formula	system	functional	remark	log10 relative uptake rate (Cl-terminated Si vs. SiO2, 400 °C, lower limit)	log10 relative uptake rate (Cl-terminated Si vs. SiO2, 500 °C, lower limit)	log10 relative uptake rate (Cl-terminated Si vs. SiO2, 600 °C, lower limit)	upper bound of log₁₀ of the uptake rate on chlorine-terminated silicon relative to SiO2 at 400 °C	upper bound of log₁₀ of the uptake rate on chlorine-terminated silicon relative to SiO2 at 500 °C	upper bound of log₁₀ of the uptake rate on chlorine-terminated silicon relative to SiO2 at 600 °C
chlorine-terminated silicon (100) (2×1, one chlorine per dimer atom) compared to amorphous SiO2 with 4.1 OH groups per square nanometer	initial uptake of (tert-butyl)phosphine with no inhibitor, precursor pressure of 10 Pa	transition-state theory on ωB97M-V//r²SCAN+rVV10 (no better than guessing on published processes)	r2SCAN+rVV10 missed its lab check on sticking probabilities; first steps on ideal surfaces, not a film's selectivity; one patch of a glass that a learned potential made; the limits are for a further step that takes 1 s or no time; the slab has a lower form; this approach missed its lab check on selectivity; uptake on Cl-terminated Si is rough; uptake on SiO2 may be too low	7.4	6.4	5.7	9.4	8.1	7.2